DFT results

formula; space group; case; theory; maximum local spin moment [μB]
CaTiF6; R-3; V substituting for Ti, 1 in 4; mBEEF; 1.030
hexagonal GaYO3; P63cm, no. 185; Te(Ga) center, 1-in-6 replacement; LMBJ; 0.454